Calculated properties

r2SCAN meta-GGA predicts that monoclinic CaOsSi₂ (P2₁/m) has a modulus of rigidity (G) of 57 GPa and a Young's modulus of 149 GPa.
r²SCAN, intrinsic part, bands filled at 300 K predicts that hexagonal MoRu₃ (P6̄m2) has a SHC for spin along the spin-current direction (r2SCAN) of 3 ħ/e S/cm and a spin Hall conductivity (r2SCAN) of -158 ħ/e S/cm.
r2SCAN meta-GGA predicts that YAuPb (F-43m) has a volumetric mass density of 10.43 g/cc, a formation energy with respect to competing phases of -97 meV per atom, an atomization energy per atom of 4.28 eV per atom and an electronic density of states at the Fermi level N(EF) of 0.03 per eV per atom.
r2SCAN meta-GGA gives triclinic Li₄BiFeTe₂O₁₂ (P1) a formation energy per atom of -1.53 eV per atom.
Eliashberg theory (on r²SCAN's linear response, with PBEsol's spin-orbit correction) predicts that FeB-type HfB (Pnma) has a r2SCAN λ⟨ω²⟩ with spin-orbit correction where applied of 476 meV² and a logarithmic moment ω_log of the Eliashberg spectral function at the r2SCAN level, after any spin-orbit correction of 24.9 meV.
r2SCAN meta-GGA gives LiCa4In3 (R32) a formation energy per atom of -0.50 eV per atom.
r²SCAN+rVV10 gives trigonal SrMg₂As₂ (P3̄m1) a bulk modulus B of 53 GPa.
HSE06 hybrid DFT gives orthorhombic Bi₂TeS₂ (Pnma) a calculated energy gap of 1.54 eV.